Simulation summary

We ran a learned potential, on a structure that the potential relaxed and DFT didn't on CaRh₂Al₄Si₃ in P3̄m1 and found that its volume by a learned potential, on a structure that it relaxed and DFT didn't is 17.62 Å³ per atom, its formation energy by a learned potential, on a structure that it relaxed and DFT didn't is -0.572 eV per atom and its energy above rivals by a learned potential, on a structure that it relaxed and DFT didn't is 56 meV per atom.
When ErBe₂Si₂ in I4/mmm is calculated with DFT-r2SCAN (remark: 4f levels left out), the calculated band gap is 0.00 eV.
We ran LDA (on a learned potential's structures, which DFT didn't relax again where its forces were small, with any size correction from that potential's own relaxations) on Zn₂B₃O₆ in I4̄3m (ion: Cu, by: interstitial, directions: 1) and found that its migration barrier for interstitial Cu is 2.16 eV.
When ScTi₂Sb in Cmcm is calculated with r²SCAN+rVV10 (remark: the magnetic order is undecided), the net magnetic moment is 0.00 μB/atom.